amorphous SiO₂ functionalized with Si-CH₃ at 4.1 groups per nm², etch step (*O)2Si(CH3)2 + HF(g) + H2O(g) → (*O)2SiF(CH3) + CH4(g) + H2O(g) (HF replacing CH3, with H2O as the proton's relay), Si center, neighbors before reaction O (1.64 Å), O (1.65 Å), C (1.84 Å) and C (1.85 Å), scission of the 1.85 Å bond, 1.45 nm² cell
functional: r²SCAN+rVV10
remark: one patch of a glass that a learned potential made; one site of one small amorphous model
Si-F distance at the transition state (a bond that the reaction forms): 1.84 Å
O-H distance at the transition state (a bond that the reaction forms): 1.00 Å
C-H distance at the transition state (a bond that the reaction forms): 1.40 Å
F-H distance at the transition state (a bond that the reaction breaks): 1.58 Å
O-H distance at the transition state (a bond that the reaction breaks): 1.25 Å
Si-C distance at the transition state (a bond that the reaction breaks): 2.04 Å

(100)-oriented silicon (2×1 surface, 1 NH₂ + 1 H on each dimer, all NH₂ on one side of the dimer row), etch step (*Si)2(*SiH)Si(NH2) + HF(g) + H2O(g) → (*Si)(*SiH)SiF(NH2) + *SiH + H2O(g) (HF breaking the Si-Si back bond, with H2O as the proton's relay), 1.18 nm² supercell
functional: r²SCAN+rVV10
Si-F distance at the transition state (a bond that the reaction forms): 3.00 Å
O-H distance at the transition state (a bond that the reaction forms): 1.10 Å
Si-H distance at the transition state (a bond that the reaction forms): 1.69 Å
F-H distance at the transition state (a bond that the reaction breaks): 1.28 Å
O-H distance at the transition state (a bond that the reaction breaks): 1.57 Å
Si-Si distance at the transition state (a bond that the reaction breaks): 2.72 Å